First-principles data

crystal	symmetry	system	method	remark	⁵⁵Mn quadrupole coupling constant CQ [MHz]
C	No. 227	Mn substitutional, charge 0, spin 1/2, about D2d symmetry, nucleus: Mn with 12 C at 1.76 to 2.57 Å, part of the defect and with the most spin	DD-PBE0 on HSE06 geometries	not checked against measurements	79.8
GaN	-	pair made of Mn at the Ga position and Sc at the Ga position, charge +2, spin 1, about Cs symmetry, nucleus: Mn with 4 N at 1.78 to 1.81 Å, part of the defect and with the most spin	r2SCAN on HSE06 geometries	not checked against measurements	8.07
Si	-	pair made of a Ga substitutional and the Mn interstitial, charge +1, spin 5/2, about C3v symmetry, nucleus: Mn with 1 Ga at 2.47 Å and 9 Si at 2.52 to 2.82 Å, part of the defect and with the most spin	DD-PBE0 on HSE06 geometries	not checked against measurements	-13.8
corundum (Al2O3)	-	Mn at the Al position, charge -1, spin 5/2, about C3 symmetry, nucleus: Mn with 6 O at 1.99 to 2.21 Å, part of the defect and with the most spin	r2SCAN on HSE06 geometries	not checked against measurements	33.2